Relaxed structures from a DFT study of an O vacancy near the interface of Al2O3 on Ge(001)

They can include metastable forms and reference structures, such as a clean host or a free molecule. Learned potentials proposed many of the starting structures, and made any amorphous part.

A periodic cell (Al52Ge96H4O89, charge +1, net moment 1 μB), relaxed in r2SCAN:
241
Lattice="11.3521 0 0 0 11.3521 0 0.9681 0.4424 29.8057" pbc="T T T"
O 8.515 8.749 0.131
Ge 2.036 1.942 0.42
Ge 5.055 10.601 0.401
Ge 4.364 4.203 0.462
Ge 7.532 1.493 0.681
Ge 10.584 4.906 0.676
Ge 1.053 6.574 0.74
Ge 7.45 7.442 0.902
Ge 9.891 9.715 0.931
Ge 3.344 0.35 1.826
Ge 0.269 3.029 1.829
Ge 5.929 2.92 1.897
Ge 3.046 5.752 1.885
Ge 5.82 8.832 1.982
Ge 8.85 5.835 2.095
Ge 0.252 8.464 2.082
Ge 8.744 0.071 2.195
Ge 1.756 10.138 3.195
Ge 7.316 4.403 3.338
Ge 4.422 7.266 3.29
Ge 10.266 1.585 3.351
Ge 1.719 4.319 3.398
Ge 4.597 1.6 3.487
Ge 10.17 7.233 3.615
Ge 7.3 10.031 3.555
Ge 0.337 0.15 4.731
Ge 5.899 5.862 4.73
Ge 3.048 8.684 4.736
Ge 8.767 2.978 4.752
Ge 0.289 5.743 4.849
Ge 5.936 0.148 4.914
Ge 3.115 2.972 4.861
Ge 8.748 8.661 4.957
Ge 10.172 4.366 6.225
Ge 4.519 4.45 6.215
Ge 1.668 7.255 6.215
Ge 4.475 10.052 6.226
Ge 10.23 10.134 6.226
Ge 1.696 1.539 6.251
Ge 7.387 1.59 6.257
Ge 7.303 7.209 6.268
Ge 5.928 3.015 7.628
Ge 11.586 2.958 7.638
Ge 3.094 5.846 7.635
Ge 8.761 5.791 7.641
Ge 11.59 8.66 7.631
Ge 3.094 0.114 7.662
Ge 8.802 0.169 7.663
Ge 5.896 8.658 7.657
Ge 1.654 4.411 9.038
Ge 4.525 1.563 9.051
Ge 10.201 1.574 9.106
Ge 7.343 4.405 9.069
Ge 10.166 7.234 9.059
Ge 4.486 7.256 9.081
Ge 1.655 10.068 9.059
Ge 7.346 10.089 9.054
Ge 3.04 2.943 10.435
Ge 5.946 0.162 10.491
Ge 8.737 2.978 10.485
Ge 11.598 5.826 10.482
Ge 5.94 5.856 10.459
Ge 8.739 8.648 10.47
Ge 3.045 8.659 10.482
Ge 11.636 11.501 10.488
Ge 4.479 4.399 11.761
Ge 10.19 10.083 11.84
Ge 10.164 4.391 11.878
Ge 1.632 7.277 11.943
Ge 7.303 7.279 11.937
Ge 4.457 10.104 11.86
Ge 1.681 1.546 11.969
Ge 7.373 1.563 11.957
Ge 5.833 3.029 13.229
Ge 3.108 5.779 13.216
Ge 11.495 2.902 13.323
Ge 8.772 5.835 13.276
Ge 5.823 8.728 13.306
Ge 8.845 11.441 13.328
Ge 11.559 8.748 13.354
Ge 3.118 11.463 13.406
Ge 7.357 4.339 14.612
Ge 1.638 4.375 14.572
Ge 4.433 7.208 14.702
Ge 10.106 7.327 14.72
Ge 7.251 10.182 14.687
Ge 4.637 1.53 14.781
Ge 10.222 1.459 14.914
Ge 1.639 10.11 14.899
Ge 2.871 2.756 15.933
Ge 11.701 5.942 15.891
Ge 6.206 6.044 15.918
Ge 8.337 2.587 15.971
Ge 6.551 0.74 16.088
Ge 8.458 8.613 16.06
Ge 2.808 8.372 16.163
Ge 11.866 0.288 16.55
O 7.318 7.266 16.704
O 1.468 7.142 16.847
O 1.738 1.724 17.048
H 11.049 5.241 17.078
O 9.007 3.498 17.329
O 8.988 9.498 17.443
O 3.244 3.614 17.512
O 3.638 9.091 17.499
H 6.177 11.609 17.492
O 5.649 5.769 17.637
O 5.975 2.957 17.812
Al 4.855 4.218 18.103
O 11.582 11.068 18.145
O 6.463 9.151 18.381
Al 1.849 2.871 18.529
Al 6.554 7.29 18.519
Al 1.018 6.983 18.623
Al 9.733 2.98 18.792
O 11.495 3.25 18.779
Al 4.752 9.122 18.8
O 1.701 5.355 18.99
Al 8.274 9.309 19.066
O 8.543 1.736 19.247
Al 6.784 2.277 19.174
O 10.786 6.354 19.305
O 1.26 8.521 19.282
O 8.078 7.466 19.406
Al 11.574 9.94 19.546
O 5.017 7.542 19.583
O 4.384 4.583 19.729
O 9.986 9.097 19.837
Al 11.375 4.756 19.904
O 4.483 10.232 20.14
O 5.936 1.189 20.152
O 2.474 2.921 20.204
O 6.962 3.676 20.289
O 9.727 4.037 20.274
Al 9.728 7.418 20.302
O 7.762 10.578 20.314
Al 2.721 4.843 20.352
Al 8.802 0.653 20.661
O 10.448 11.555 20.697
O 1.466 10.682 20.785
Al 6.053 10.964 20.753
Al 5.491 4.251 21.044
Al 8.391 3.608 21.325
O 3.087 6.379 21.272
Al 4.655 7.332 21.324
Al 3.11 10.345 21.277
O 1.062 4.904 21.369
O 5.725 5.865 21.639
O 11.254 7.358 21.795
Al 11.741 11.668 21.809
Al 2.749 2.29 21.911
Al 1.442 6.552 21.924
O 8.799 7.122 21.856
O 8.58 1.939 21.954
O 4.546 3.219 22.081
O 3.422 0.543 22.222
O 6.097 8.161 22.207
O 3.403 8.817 22.18
O 0.977 1.87 22.331
Al 7.158 6.658 22.319
O 5.932 10.784 22.515
O 7.872 4.701 22.552
Al 10.059 7.153 23.066
O 11.477 10.776 23.304
Al 4.732 11.695 23.434
O 2.598 3.22 23.506
Al 5.802 9.194 23.619
O 1.82 6.865 23.66
Al 8.76 1.839 23.762
Al 4.325 3.394 23.846
Al 2.945 8.293 23.832
Al 0.903 2.66 24.014
O 7.279 6.515 24.099
Al 9.991 10.269 24.142
O 8.838 11.497 24.075
O 10.237 2.839 24.215
Al 7.199 4.621 24.161
O 10.425 5.823 24.211
O 9.997 8.481 24.209
O 4.825 1.782 24.42
O 4.513 7.677 24.378
O 7.39 2.746 24.475
O 5.351 4.753 24.462
O 4.775 10.344 24.605
O 2.336 9.723 24.696
Al 12.122 5.961 24.762
Al 1.061 10.904 24.851
O 7.012 9.069 24.982
O 1.316 1.263 25.092
O 0.852 4.246 25.108
Al 9.949 4.313 25.27
Al 5.014 6.314 25.416
Al 7.636 7.469 25.511
O 8.193 4.658 25.673
O 10.962 10.193 25.681
Al 10.685 8.295 26.047
O 12.056 7.07 26.125
Al 3.653 9.996 26.061
Al 5.073 1.481 26.19
Al 7.277 3.187 26.286
Al 6.517 10.073 26.4
O 3.662 0.466 26.491
O 6.551 0.495 26.511
O 9.042 7.691 26.501
O 2.765 3.036 26.607
O 3.791 5.821 26.579
O 6.345 6.824 26.556
Al 2.084 1.398 26.846
O 5.569 3.076 26.768
O 3.001 8.433 26.816
Al 0.942 3.826 26.916
O 10.464 4.044 26.938
Al 2.235 6.827 27.236
O 5.05 9.586 27.159
O 1.486 10.996 27.173
O 8.356 2.285 27.253
O 11.908 2.203 27.53
Al 3.562 4.283 27.504
O 7.915 10.006 27.53
Al 11.116 10.675 27.571
Al 8.041 0.528 27.664
O 9.843 0.501 27.713
O 10.712 8.949 27.737
Al 10.116 2.391 27.817
O 1.837 5.087 27.768
Al 8.986 8.684 28.088
Al 6.385 6.794 28.364
Al 3.943 8.646 28.414
O 2.619 1.319 28.871
O 6.262 5.139 28.885
O 2.468 7.43 28.894
H 5.555 10.577 28.854
Al 2.109 10.984 28.889
O 7.981 7.451 28.966
H 10.976 5.145 29.094
O 5.178 7.688 29.149
O 3.966 3.741 29.274
O 3.295 9.926 29.423
O 11.75 10.842 29.357
O 7.465 0.754 29.451
O 9.729 2.706 29.535

A periodic cell (Al52Ge96H4O89, charge +1, net moment 1 μB), relaxed in r2SCAN:
241
Lattice="11.3521 0 0 0 11.3521 0 0.9681 0.4424 29.8057" pbc="T T T"
O 8.5 8.623 0.123
Ge 1.965 1.874 0.504
Ge 4.272 4.161 0.499
Ge 4.983 10.493 0.471
Ge 7.48 1.406 0.728
Ge 10.522 4.814 0.774
Ge 1.001 6.468 0.853
Ge 7.416 7.337 0.911
Ge 9.813 9.657 0.919
Ge 3.324 0.313 1.901
Ge 5.901 2.9 1.897
Ge 0.232 2.961 1.931
Ge 3.005 5.683 1.989
Ge 5.805 8.739 2.017
Ge 0.215 8.444 2.068
Ge 8.817 5.793 2.176
Ge 8.699 11.351 2.242
Ge 1.729 10.089 3.224
Ge 10.227 1.503 3.409
Ge 7.285 4.348 3.388
Ge 4.404 7.208 3.351
Ge 4.603 1.577 3.522
Ge 1.696 4.248 3.485
Ge 10.165 7.217 3.645
Ge 7.272 9.956 3.6
Ge 0.343 0.115 4.777
Ge 8.77 2.948 4.793
Ge 5.903 5.831 4.781
Ge 3.057 8.669 4.774
Ge 5.943 0.121 4.943
Ge 3.13 2.931 4.924
Ge 0.289 5.73 4.888
Ge 8.748 8.624 5.003
Ge 1.703 1.502 6.294
Ge 7.395 1.563 6.294
Ge 10.179 4.347 6.259
Ge 4.527 4.429 6.265
Ge 1.677 7.237 6.251
Ge 7.312 7.177 6.315
Ge 4.482 10.04 6.262
Ge 10.234 10.103 6.263
Ge 8.837 0.17 7.699
Ge 0.267 2.962 7.658
Ge 5.965 3.016 7.671
Ge 8.795 5.786 7.676
Ge 3.125 5.854 7.679
Ge 0.27 8.659 7.675
Ge 5.926 8.662 7.679
Ge 3.123 11.462 7.699
Ge 4.553 1.568 9.08
Ge 10.24 1.584 9.132
Ge 1.683 4.411 9.065
Ge 7.39 4.407 9.109
Ge 10.198 7.233 9.094
Ge 4.529 7.27 9.113
Ge 1.696 10.07 9.096
Ge 7.376 10.093 9.078
Ge 0.342 0.177 10.509
Ge 6.01 0.199 10.51
Ge 3.1 2.98 10.462
Ge 8.797 2.996 10.521
Ge 6.005 5.888 10.482
Ge 11.663 5.854 10.509
Ge 3.109 8.685 10.516
Ge 8.799 8.686 10.493
Ge 4.542 4.442 11.778
Ge 10.235 4.413 11.9
Ge 4.529 10.143 11.879
Ge 10.246 10.128 11.864
Ge 1.747 1.572 11.985
Ge 7.428 1.594 11.991
Ge 1.698 7.308 11.966
Ge 7.373 7.319 11.959
Ge 5.905 3.088 13.239
Ge 3.209 5.853 13.227
Ge 8.862 5.887 13.292
Ge 5.927 8.803 13.335
Ge 11.657 8.822 13.349
Ge 11.597 2.956 13.351
Ge 3.214 11.519 13.428
Ge 8.94 11.514 13.358
Ge 1.77 4.422 14.571
Ge 7.415 4.415 14.613
Ge 4.528 7.289 14.716
Ge 10.228 7.381 14.706
Ge 7.367 10.245 14.729
Ge 4.734 1.593 14.805
Ge 1.703 10.197 14.906
Ge 10.317 1.533 14.951
Ge 11.836 6 15.87
Ge 6.324 6.15 15.928
Ge 8.434 2.706 15.973
Ge 3.044 2.891 15.989
Ge 6.669 0.83 16.093
Ge 8.616 8.668 16.057
Ge 2.894 8.463 16.16
Ge 0.684 0.455 16.569
O 7.504 7.31 16.697
O 1.635 7.147 16.85
O 1.833 1.972 17.096
H 11.181 5.315 17.07
O 9.08 3.69 17.303
O 9.185 9.518 17.448
H 6.262 0.423 17.51
O 3.401 3.831 17.51
O 3.731 9.252 17.456
O 6.094 3.244 17.667
O 5.726 5.979 17.657
O 11.754 11.057 18.085
Al 4.969 4.435 18.186
O 6.597 9.22 18.272
Al 1.91 3.248 18.516
Al 6.655 7.397 18.502
Al 1.136 6.926 18.618
Al 4.9 9.29 18.705
Al 9.759 3.178 18.791
O 11.509 3.346 18.841
Al 6.86 2.529 19.029
O 1.82 5.263 18.971
Al 8.414 9.364 19.039
O 8.601 1.906 19.167
O 1.356 8.492 19.217
O 10.895 6.336 19.312
O 8.157 7.559 19.427
Al 11.695 9.912 19.458
O 5.078 7.742 19.563
O 5.917 1.4 19.831
O 4.561 4.806 19.849
O 10.1 9.102 19.883
Al 11.403 4.762 20.025
O 4.659 10.428 20.025
O 7.859 10.745 20.109
O 2.595 3.022 20.171
O 7.029 3.882 20.183
Al 9.824 7.399 20.32
O 9.739 4.104 20.395
Al 2.848 4.878 20.418
Al 8.938 0.75 20.486
O 10.564 11.614 20.537
Al 6.193 11.264 20.556
O 1.59 10.663 20.718
Al 3.278 10.487 21.13
O 2.992 6.513 21.195
Al 4.459 7.468 21.184
Al 8.335 3.592 21.344
Al 5.73 4.543 21.252
O 1.156 4.849 21.393
O 5.764 6.341 21.734
Al 11.824 11.653 21.672
O 8.829 6.844 21.797
O 11.242 7.256 21.806
O 8.641 1.897 21.865
Al 2.769 2.395 21.86
O 3.555 0.682 22.062
O 4.529 3.522 22.116
Al 1.447 6.476 22.077
O 3.738 8.98 22.052
O 1.042 1.82 22.275
Al 7.189 7.208 22.34
O 6.859 8.87 22.345
O 6.349 11.52 22.307
O 7.291 4.329 22.556
Al 10.045 6.921 23.058
Al 4.917 0.621 23.213
O 11.495 10.714 23.154
O 2.55 3.211 23.51
Al 6.906 10.156 23.496
Al 8.736 1.521 23.632
O 1.762 6.478 23.742
O 8.68 11.008 23.651
Al 3.959 9.081 23.842
Al 4.247 3.511 23.879
Al 0.894 2.547 23.977
O 7.441 6.628 24.039
Al 10.083 10.035 23.986
O 10.209 2.527 24.126
O 5.104 10.442 24.102
Al 7.024 4.902 24.161
O 10.318 5.568 24.167
O 10.027 8.287 24.184
O 4.736 1.874 24.394
O 4.515 7.614 24.467
O 5.26 4.854 24.556
O 7.455 1.964 24.654
O 2.586 9.897 24.699
Al 1.117 10.85 24.652
Al 12.019 5.756 24.784
O 1.309 1.17 25.07
O 12.025 4.022 25.132
O 7.119 9.263 25.138
Al 9.893 4.026 25.16
O 8.1 4.326 25.412
Al 7.528 7.586 25.504
O 11.047 10.112 25.543
Al 4.812 6.343 25.554
Al 10.612 8.148 26.022
Al 5.031 1.433 26.143
Al 7.272 2.879 26.155
O 11.873 6.869 26.163
Al 3.164 10.033 26.445
O 3.614 0.477 26.507
O 6.289 6.819 26.55
O 8.949 7.637 26.501
Al 6.333 9.965 26.585
O 2.641 3.015 26.681
O 5.594 2.983 26.673
O 3.637 5.817 26.749
O 6.4 11.714 26.658
Al 2.039 1.352 26.839
Al 12.12 3.679 26.935
O 10.287 3.823 26.891
O 2.621 8.409 27.009
O 4.755 9.476 27.072
O 1.545 10.874 27.212
Al 2.011 6.746 27.3
O 8.206 2.179 27.426
O 11.804 2.02 27.512
Al 11.087 10.606 27.475
Al 3.308 4.291 27.637
O 9.723 11.694 27.564
Al 7.91 0.412 27.748
O 10.638 8.91 27.658
O 7.723 9.876 27.733
Al 9.989 2.222 27.811
O 1.59 4.992 27.802
Al 8.924 8.604 28.1
Al 6.342 6.746 28.373
Al 3.779 8.493 28.493
O 6.111 5.111 28.899
H 5.398 10.523 28.941
O 2.524 1.259 28.956
O 2.502 7.159 28.997
O 7.97 7.314 28.985
Al 1.995 10.947 29.008
O 5.19 7.737 29.133
H 10.9 5.027 29.202
O 3.82 3.706 29.344
O 11.615 10.804 29.307
O 3.143 9.814 29.467
O 7.397 0.62 29.559
O 9.748 2.473 29.566

A periodic cell (Al52Ge96H4O89), relaxed in r2SCAN:
241
Lattice="11.3521 0 0 0 11.3521 0 0.9681 0.4424 29.8057" pbc="T T T"
O 8.529 8.749 0.103
Ge 2.056 1.972 0.529
Ge 4.387 4.213 0.535
Ge 5.012 10.589 0.452
Ge 7.478 1.443 0.666
Ge 10.587 4.897 0.73
Ge 1.062 6.571 0.789
Ge 7.457 7.459 0.859
Ge 9.896 9.719 0.877
Ge 3.349 0.337 1.912
Ge 5.978 2.925 1.947
Ge 0.293 3.055 1.922
Ge 3.066 5.767 1.945
Ge 5.831 8.82 2.002
Ge 8.846 5.862 2.114
Ge 0.243 8.481 2.086
Ge 8.785 0.089 2.169
Ge 1.754 10.135 3.231
Ge 4.461 7.269 3.341
Ge 10.284 1.571 3.392
Ge 7.336 4.42 3.382
Ge 4.636 1.598 3.526
Ge 1.757 4.332 3.464
Ge 7.348 10.031 3.54
Ge 10.187 7.242 3.632
Ge 0.362 0.15 4.783
Ge 8.801 2.988 4.791
Ge 5.931 5.867 4.788
Ge 3.082 8.697 4.774
Ge 5.987 0.137 4.926
Ge 3.159 2.967 4.908
Ge 0.313 5.76 4.882
Ge 8.773 8.667 4.977
Ge 1.697 7.257 6.248
Ge 1.734 1.537 6.291
Ge 7.42 1.577 6.284
Ge 4.56 4.441 6.264
Ge 10.216 4.372 6.265
Ge 7.343 7.217 6.307
Ge 4.522 10.061 6.255
Ge 10.255 10.121 6.26
Ge 3.143 0.118 7.699
Ge 8.844 0.17 7.699
Ge 0.28 2.963 7.68
Ge 5.977 3.003 7.676
Ge 3.131 5.846 7.671
Ge 8.803 5.796 7.681
Ge 0.274 8.659 7.678
Ge 5.936 8.663 7.691
Ge 4.565 1.56 9.106
Ge 10.24 1.575 9.133
Ge 1.706 4.406 9.088
Ge 7.407 4.386 9.105
Ge 4.534 7.249 9.103
Ge 10.207 7.228 9.116
Ge 1.703 10.065 9.086
Ge 7.391 10.083 9.091
Ge 6.014 0.17 10.537
Ge 3.094 2.95 10.511
Ge 8.805 2.975 10.542
Ge 5.985 5.831 10.467
Ge 11.65 5.814 10.541
Ge 3.094 8.646 10.497
Ge 8.783 8.654 10.53
Ge 11.676 11.502 10.501
Ge 4.557 4.407 11.828
Ge 4.514 10.082 11.857
Ge 10.233 10.118 11.88
Ge 1.688 1.536 12.003
Ge 7.437 1.568 12.017
Ge 10.255 4.35 11.96
Ge 7.348 7.217 11.952
Ge 1.697 7.271 11.974
Ge 5.932 3.05 13.305
Ge 3.169 5.784 13.273
Ge 8.833 5.795 13.324
Ge 5.857 8.665 13.294
Ge 11.625 8.768 13.346
Ge 3.152 11.441 13.368
Ge 8.958 11.516 13.41
Ge 11.552 2.863 13.474
Ge 7.345 10.093 14.57
Ge 4.65 1.493 14.714
Ge 1.794 4.321 14.663
Ge 10.187 7.328 14.695
Ge 7.462 4.326 14.761
Ge 4.469 7.218 14.776
Ge 1.657 10.164 14.885
Ge 10.128 1.605 15.172
Ge 11.754 5.905 15.85
Ge 6.444 0.48 15.958
Ge 6.266 6.052 15.977
Ge 8.533 8.602 16.023
Ge 3.092 2.762 16.102
Ge 2.768 8.391 16.177
Ge 7.919 2.465 16.349
Ge 0.594 0.376 16.581
O 7.463 7.244 16.666
O 1.45 7.116 16.865
H 11.033 5.21 17.018
O 1.774 1.866 17.102
O 6.359 3.106 17.338
O 9.036 9.561 17.365
H 5.962 11.543 17.372
O 3.488 9.14 17.548
O 3.567 3.526 17.64
O 5.783 5.83 17.706
O 8.693 2.306 18.021
O 11.876 10.776 18.018
O 6.402 9.147 18.156
Al 5.249 4.192 18.364
Al 6.576 7.363 18.506
Al 1.836 3.138 18.573
Al 0.997 6.736 18.608
Al 4.738 9.17 18.727
O 1.707 5.093 18.84
Al 7.045 2.327 18.945
O 11.405 3.108 18.921
Al 8.351 9.392 18.995
O 5.776 1.164 19.103
O 10.731 6.206 19.322
O 8.11 7.591 19.371
O 1.312 8.197 19.444
Al 11.76 9.727 19.448
Al 9.878 2.194 19.497
O 5.044 7.65 19.575
O 6.59 3.865 19.696
O 4.358 4.736 19.792
O 10.083 9.133 19.772
Al 11.18 4.576 20.017
O 4.443 10.31 20.058
O 7.637 10.567 20.106
O 2.459 2.998 20.25
Al 5.981 11.278 20.242
O 8.113 1.822 20.317
Al 9.757 7.436 20.283
O 10.416 0.75 20.378
Al 2.719 4.873 20.366
O 9.744 3.74 20.631
O 1.378 10.655 20.751
Al 5.616 4.356 21.086
O 3.02 6.475 21.189
Al 3.086 10.426 21.23
O 1.016 5.039 21.296
Al 4.558 7.434 21.26
Al 8.396 3.089 21.541
Al 8.282 11.603 21.524
Al 11.583 0.452 21.617
O 5.682 6.041 21.628
O 11.131 7.454 21.738
Al 1.369 6.734 21.763
O 8.75 6.994 21.785
O 6.332 0.413 21.918
Al 2.757 2.326 21.883
O 4.539 3.293 22.034
O 3.508 0.618 22.075
O 3.342 8.859 22.105
Al 7.066 6.908 22.233
O 6.026 8.352 22.232
O 0.991 1.874 22.327
O 7.265 4.193 22.294
O 8.843 1.712 22.562
Al 9.975 7.206 23.041
Al 5.034 0.534 23.101
O 11.248 10.891 23.131
O 2.59 3.241 23.503
O 1.744 7.003 23.546
Al 9.525 10.321 23.553
Al 4.314 3.423 23.786
Al 2.894 8.394 23.776
Al 5.681 8.919 23.84
O 7.349 6.427 23.934
Al 0.911 2.681 24.016
Al 7.115 4.551 24.042
O 9.903 8.565 24.147
O 5 10.456 24.089
O 10.418 5.865 24.162
O 4.918 1.846 24.294
Al 8.907 1.848 24.275
O 10.344 2.922 24.403
O 4.42 7.664 24.422
O 5.293 4.778 24.481
O 7.418 2.798 24.555
O 2.385 9.871 24.618
Al 0.921 10.922 24.569
Al 12.137 6.015 24.66
O 9.022 11.532 24.897
O 1.302 1.232 25.055
O 0.907 4.336 25.124
O 6.912 8.832 25.103
Al 9.986 4.436 25.339
Al 4.917 6.263 25.475
Al 7.684 7.229 25.495
O 8.195 4.778 25.624
O 11.263 10.059 25.694
Al 10.689 8.352 25.923
Al 5.23 1.457 26.025
O 12.039 7.059 26.064
Al 3.287 10.149 26.248
O 6.629 11.716 26.238
Al 7.36 3.258 26.305
O 3.735 0.591 26.37
O 9.09 7.591 26.447
Al 6.443 9.976 26.427
O 6.332 6.669 26.536
Al 2.139 1.434 26.739
O 2.756 3.114 26.651
O 3.712 5.862 26.671
Al 8.471 11.649 26.66
O 8.598 2.143 26.792
O 5.722 2.973 26.796
Al 0.923 3.858 26.913
O 2.825 8.475 26.874
O 10.475 4.081 26.997
O 4.87 9.646 27.058
O 1.754 10.969 27.244
Al 2.109 6.86 27.261
O 7.988 9.952 27.349
O 11.958 2.191 27.48
Al 11.309 10.55 27.465
Al 3.415 4.364 27.634
O 10.025 11.742 27.565
Al 10.168 2.269 27.735
O 10.737 8.877 27.704
O 1.741 5.118 27.858
Al 9.019 8.643 27.992
Al 6.395 6.761 28.344
Al 3.883 8.639 28.408
O 2.478 7.393 28.941
O 7.986 7.46 28.925
H 5.539 10.534 28.909
O 2.649 1.365 28.99
O 6.303 5.145 28.973
O 5.197 7.723 29.046
Al 2.178 11.04 28.998
H 10.962 5.053 29.171
O 11.804 10.8 29.318
O 9.565 2.622 29.373
O 3.938 3.799 29.367
O 3.307 9.9 29.495
O 7.305 0.76 29.683
